Calculated properties

| Crystal | Symmetry | Case | Functional | Lattice thermal conductivity along [001] at room temperature obtained by solving the BTE with r2SCAN force constants [W/mK] |
|---|---|---|---|---|
| Be4SeO7 | P6_3mc | temperature: 300 | DFT (r2SCAN) | 43.85 |